4H-SiC (P63mc), Ga on Si's site next to a vacancy of C, 4H polytype, charge -1, on the C site with 4 Si at 1.89 Å and the Si site with 4 C at 1.89 to 1.90 Å, atom: C with 3 Si at 1.85 to 1.89 Å and 1 Ga at 2.08 Å, 2.1 Å from the defect | PBEsol ΔSCF on r2SCAN geometries (remark: such values missed their lab check) | C 1s core-level shift relative to the same site in the perfect crystal -0.62 eV | C 1s binding energy minus its site-averaged value in the defect-free lattice -0.59 eV
HI(ads) on Si-terminated t-WSi2(112) (F precoverage = 14.5 nm⁻²), 1.24 nm² cell | r2SCAN+rVV10//rev-vdW-DF2 (remark: the same calculation in rev-vdW-DF2 missed its lab check on clean surfaces; the surface itself rearranges; the layer rearranges into a lower form than its reference; an adsorbed state may be short-lived; the layer has a lower arrangement that the search missed; may include a further rebuilding of the surface) | ΔE_ads relative to the clean surface (positive = weaker adsorption) 0.08 eV
GaP:Mg (F-43m, [Mg] = 1.5×10²¹ cm⁻³, 6.25% of the Ga sublattice), periodic array of neutral dopants, at the undoped r2SCAN lattice, no spin-orbit coupling | LAK on r2SCAN geometries (remark: the same calculation in HSE06 missed its lab check) | calculated change in E_g with doping (host-like valence edge to host-like conduction edge) 0.013 eV
theta-TaN(0001) terminated by Ta, ordered monolayer of the thiol C8H18S (R-SH → RS* + ½ H2, R = octyl), 3.84 molecules per nm², 2 per cell | optB88-vdW on rev-vdW-DF2 geometries (remark: this kind of calculation missed its lab check; such changes were mostly too negative; noisy by about 0.05 eV) | coating-induced work function change -1.92 eV